[rev-vdW-DF2] CH2OH adsorbed on Ru(10-15) precovered with 0.6 cymene per nm², 1.69 nm² cell, cymene: p-cymene (remark: the search may have missed a lower arrangement of the layer): minimum adsorbate–surface C–Ru distance = 2.10 angstrom, minimum adsorbate–surface O–Ru distance = 2.22 angstrom, adsorbate C–H bond length = 1.10 angstrom, adsorbate C–O bond length = 1.47 angstrom, adsorbate O–H bond length = 0.99 angstrom